Computed values

We ran CCSD(T)//ωB97X-D3(BJ) on the gas-phase dissociative electron attachment e⁻ + Te(vinyl)2 → Te(vinyl) + C2H3⁻ (remark: not checked against measurements) and found that its thermochemical threshold energy at 0 K is 1.94 eV. When the gas-phase dissociative electron attachment e⁻ + Ru(acac)2(CO)2 → Ru(acac)(CO)2 + acac⁻ (acac: acetylacetonato) is calculated with B2GP-PLYP-D3(BJ)//ωB97X-D3(BJ) (remark: not checked against measurements), the thermochemical threshold energy at 0 K is 0.43 eV. When the gas-phase ion-pair formation e⁻ + ZrF4(thf) → ZrF3(thf)⁺ + F⁻ + e⁻ (thf: tetrahydrofuran) is calculated with B2GP-PLYP-D3(BJ)//ωB97X-D3(BJ) (remark: not checked against measurements), the thermochemical threshold energy at 0 K is 8.87 eV. When the gas-phase DEA reaction CaH2 + e⁻ → CaH⁻ + H is calculated with CCSD(T)//ωB97X-D3(BJ) (remark: not checked against measurements), the thermochemical threshold energy at 0 K is 1.66 eV. When the gas-phase ion-pair formation e⁻ + ICN → CI⁻ + N⁺ + e⁻ (parent molecule: cyanogen iodide) is calculated with CCSD(T)//ωB97X-D3(BJ) (remark: not checked against measurements), the thermochemical threshold energy at 0 K is 20.96 eV. We ran ωB97M-V//ωB97X-D3(BJ) on the reaction CHCl3(g) + e⁻ → CCl3(g) + H⁻(g) (remark: not checked against measurements) and found that its thermochemical threshold energy at 0 K is 3.18 eV. When the gas-phase dissociative ionization e⁻ + Si(NMe2)(OMe) → Si(OMe)⁺ + NMe2 + 2 e⁻ is calculated with ωB97M-V//ωB97X-D3(BJ) (remark: not checked against measurements), the thermochemical threshold energy at 0 K is 10.03 eV. When the gas-phase dissociative ionization e⁻ + AlMe2(NEtMe) → AlMe2 + NEtMe⁺ (rearranged) + 2 e⁻ is calculated with B2GP-PLYP-D3(BJ)//ωB97X-D3(BJ) (remark: not checked against measurements), the thermochemical threshold energy at 0 K is 9.22 eV. We ran ωB97M-V//ωB97X-D3(BJ) on the gas-phase dissociative ionization e⁻ + c-C4H7F → C4H6F (SMILES F[C]1CCC1) + H⁺ + 2 e⁻ (parent molecule: fluorocyclobutane) and found that its thermochemical threshold energy at 0 K is 17.67 eV. We ran B2GP-PLYP-D3(BJ)//ωB97X-D3(BJ) on e + YH2(NH2) → H + YH(NH2)+ + 2e (dissociative ionization, gas phase) (remark: not checked against measurements) and found that its thermochemical threshold energy at 0 K is 8.74 eV. We ran ωB97M-V//ωB97X-D3(BJ) on the gas-phase DEA reaction e⁻ + SnCl → Sn + Cl⁻ (remark: not checked against measurements; an atom's spin-orbit lowering may be too small) and found that its thermochemical threshold energy at 0 K is 0.30 eV. We ran B2GP-PLYP-D3(BJ)//ωB97X-D3(BJ) on the gas-phase dissociative electron attachment e⁻ + Mn(MeCp)(CO) → Mn(CO)⁻ + MeCp (remark: not checked against measurements; spin-contaminated) and found that its thermochemical threshold energy at 0 K is 2.57 eV.